Computed values

compound, space group, case, theory, remark, result
rhodium (Rh), Fm-3m, "under uniaxial compression along [100], all other stress components relaxed", DFT-PBEsol, -, true compressive stress at 0.8% compression 2.80 GPa; true compressive stress at 2% compression 7.06 GPa; true compressive stress at 4% compression 14.2 GPa; true compressive stress at 6% compression 20.8 GPa; true compressive stress at 8% compression 26.6 GPa; true compressive stress at 10% compression 31.4 GPa
the reaction Mo(Cp)* → Mo* + (Cp)* on Mo(110) precovered with 10.7 O per nm², -, 1.12 nm² cell, optB88-vdW//rev-vdW-DF2, "the same calculation in rev-vdW-DF2 missed its lab check on clean surfaces' barriers; the layer rearranges into a higher form than its reference, and a lower one may exist; the layer has a lower arrangement that the search missed; the saddle has no imaginary mode on a rigid slab; DFT didn't follow the whole path", reverse reaction barrier with respect to separately adsorbed products 1.65 eV
two-atom system of uncharged Br and Zr in free space, -, "lowest electronic state found, relative to the separated-atom limit", scalar-relativistic MP2, not checked against measurements, V(r = 0.9 Å) 272.9 eV; V(r = 1 Å) 180.1 eV; V(r = 1.1 Å) 120.0 eV; V(r = 1.2 Å) 80.14 eV; V(r = 1.3 Å) 53.29 eV; V(r = 1.4 Å) 34.51 eV
AlN(10-10) with each surface Al terminated by one F and each surface N by one H, -, "etch step *AlF + *NH + HCl(g) → *AlF-Cl + *NH-H (HCl splitting its H-Cl bond over AlF and NH), lateral cell size: 0.93 nm²", r2SCAN+rVV10, not checked against measurements, initial-state adsorption energy Ead (negative for binding) -0.43 eV; product energy relative to the separated reactants 1.57 eV
breakup of free W(CO)4(PF3)⁺ into the PF3⁺ fragment ion and its neutral partner W(CO)4, -, -, ωB97M-V//ωB97X-D3(BJ), not checked against measurements; far from the other functionals, 0 K dissociation energy 5.20 eV
CH2OH(a) → HCHO(a) + H(a) on the Ir(111) facet, -, -, RPBE//rev-vdW-DF2, -, energy barrier for the surface reaction from the adsorbed initial state 0.77 eV
"initially bare Al(110), after adsorbing 2.2 S per nm²", -, 0.90 nm² cell, r2SCAN+rVV10, -, mean Bader charge of added S bonded to 3 Al -1.60 e; mean S-Al bond distance for added S coordinated to 3 Al 2.375 Å
gas-phase ion-pair formation e⁻ + InH(NEt2) → InH⁻ + NEt2⁺ (rearranged) + e⁻, -, -, CCSD(T)//ωB97X-D3(BJ), not checked against measurements, minimum energy thermochemically required for the reaction at 0 K 5.93 eV